DFT results

Crystal; System; Functional; Remark; Anisotropic component (A∥ − A_iso)/2 of the ⁹¹Zr hyperfine tensor [MHz]
monoclinic ZrO2; Cl substituting for O next to Ca substituting for Zr, charge 0, spin 1/2, on the O site with 3 Zr at a mean 2.09 Å, about C1 symmetry, nucleus: Zr with 7 O at 2.05 to 2.25 Å, 4.5 Å from the atom with the most spin; PBEsol on HSE06 geometries; "this charge is never the stable one; the isotropic part lacks core polarization"; -2.22